{"compound": "Cs3K3CaBr8", "space_group": "R-3m", "method": "r2SCAN+rVV10 shifted to the HSE06 gap", "n(E ⊥ c) at 589 nm": 1.63, "refractive index for 589 nm light polarised parallel to the c-axis": 1.64}
{"compound": "orthorhombic perovskite lutetium cobaltite", "method": "r2SCAN+U", "stiffness coefficient c44 [GPa]": 96.3, "stiffness coefficient c55 [GPa]": 144, "stiffness coefficient c66 [GPa]": 136}
{"compound": "TaMnCo", "space_group": "Imma", "method": "r²SCAN", "average volume per atom [Å3/atom]": 13.4}
{"compound": "ZnAs2F8", "space_group": "C2/c, No. 15", "method": "r2SCAN+rVV10", "hole DOS effective mass [m₀]": 11, "N_V (300 K) [per cm³]": 9.4e+20, "E(VB) − E(VB−1) [eV]": 0.00}
{"compound": "C32H22F10N2O6", "space_group": "P-1, No. 2", "method": "r2SCAN+rVV10", "electron DOS mass m_de [m₀]": 9.4, "effective density of states for electrons at T = 300 K [per cm³]": 7.2e+20, "spacing of the two lowest CBs [eV]": 0.40, "hole eff. mass [m₀]": 7.0, "hole DOS effective mass [m₀]": 5.7, "N_V (300 K) [per cm³]": 3.4e+20}
{"compound": "Pd2HfSn", "space_group": "P4/mmm, No. 123", "method": "r²SCAN", "shortest Pd–Pd bond length [Å]": 2.77, "shortest Pd–Hf bond length [Å]": 2.82, "shortest Pd–Sn bond length [Å]": 2.97}
{"compound": "LiYbW2O8", "space_group": "P2/c, No. 13", "method": "r²SCAN", "stiffness coefficient c44 [GPa]": 33.0, "stiffness coefficient c55 [GPa]": 47.2, "stiffness coefficient c66 [GPa]": 59.9, "stiffness coefficient c15 [GPa]": -9.5, "stiffness coefficient c25 [GPa]": 22.0, "stiffness coefficient c35 [GPa]": -4.5}
{"compound": "BaFe2(PO4)2", "space_group": "P1", "method": "r2SCAN+U", "electric field gradient V_zz at Ba [×10²¹ V/m²]": 10.3, "EFG asymmetry parameter η at the Ba site": 0.05, "absolute value of the nuclear quadrupole coupling constant of barium [MHz]": 59.0, "highest ν_NQR(Ba) [MHz]": 29.5}
{"compound": "Y5NiIr4", "space_group": "P4/mmm", "method": "r²SCAN", "volume-specific absorption cross-section σ_abs/V of a small sphere in H₂O (400–700 nm) [μm²/μm³]": 24, "volume-specific absorption cross-section σ_abs/V of a small sphere in H₂O (700–1350 nm) [μm²/μm³]": 5.0}
{"compound": "rock-salt yttrium bismuthide", "method": "r2SCAN+rVV10", "imaginary part of the interband dielectric function at 3 eV": 13, "imaginary part of the interband dielectric function at 5 eV": 8.2}
{"compound": "Y4Ru2Pt", "space_group": "R-3m, No. 166", "method": "r²SCAN", "R at λ = 450 nm [%]": 44, "R at λ = 550 nm [%]": 54, "R at λ = 633 nm [%]": 61, "R at λ = 650 nm [%]": 62}
{"compound": "LaMn2Ge2", "space_group": "I4/mmm, No. 139", "method": "r²SCAN", "absolute value of the nuclear quadrupole coupling constant of manganese [MHz]": 2.04, "highest ν_NQR(Mn) [MHz]": 0.589, "electric field gradient V_zz at Ge [×10²¹ V/m²]": 11.5, "EFG asymmetry parameter η at the Ge site": 0.00, "absolute value of the nuclear quadrupole coupling constant of germanium [MHz]": 54.5, "highest ν_NQR(Ge) [MHz]": 9.09}
{"compound": "CsNiThSe3", "space_group": "P-1, No. 2", "method": "r2SCAN+rVV10", "average volume per atom [Å3/atom]": 31.2}
{"compound": "Cu3MgO4", "space_group": "Pmm2, No. 25", "method": "r2SCAN+U", "E_form [eV atom⁻¹]": -1.33}
{"compound": "CaSc5Ga6", "space_group": "C2/m, No. 12", "method": "r²SCAN", "real dielectric function ε_1(633 nm)": 3.2, "imaginary permittivity ε″ at 633 nm": 23}
{"compound": "SiPI", "space_group": "Pca21", "method": "r2SCAN + SOC", "magnitude of the valence-band spin splitting [meV]": 7, "valence-band spin-splitting coefficient α [eV Å]": 0.17, "spin splitting of the conduction band [meV]": 25}